First-principles data

At the DFT (r2SCAN) level, Al6Zr5Sc (#71) shows a reflectance at 450 nm of 48 %, a reflectance at 550 nm of 49 %, a reflectance at 633 nm of 51 % and a reflectance at 650 nm of 51 %.
According to DFT (r2SCAN), ZrNbP3O12 (#161) has an abs(CQ) for Nb of 2.54 MHz, a highest-frequency Nb NQR line of 0.424 MHz, a zz component of the P electric-field-gradient tensor in its principal axis system of -2.23 ×10²¹ V/m² and an electric field gradient asymmetry η at the phosphorus nucleus of 0.46.
According to DFT (r2SCAN), Al3Zn3Sc2 (#47) has a lightness in the CIE L*a*b* color space of 80, a CIELAB a* (+ red, − green) of -3, a CIELAB yellow-blue coordinate b* of 2 and a chroma (C*ab) of 3.
According to DFT (r2SCAN), Al2Au3Pd2 (#12) has a N(EF) of 0.26 per eV per atom.
According to DFT (r2SCAN), InPt2RhBa8 (#10) has an ε′(633 nm) of -4.8 and an absorptive part ε2 of the complex permittivity for 633 nm light of 12.
According to r2SCAN with spin–orbit coupling, Ba2TeS (P4/mmm) has a VB spin splitting of 0.00 meV, a k-linear spin-splitting coefficient of the valence band of 0.00 eV Å, a conduction-band spin splitting Δc of 0.00 meV and a k-linear conduction-band spin-splitting coefficient of 0.00 eV Å.
According to DFT (r2SCAN), Y2RhPd (Fm-3m) has a σ_abs/V for a small spherical nanoparticle in water at λ = 400–700 nm of 26 μm²/μm³ and a σ_abs/V for a small spherical nanoparticle in water at λ = 700–1350 nm of 6.7 μm²/μm³.
According to hybrid DFT (HSE06), C6H12PN3 (#160) has a computed smallest direct band-gap energy Eg,dir of 5.23 eV and a computed electronic band gap Eg with SOC included of 5.09 eV.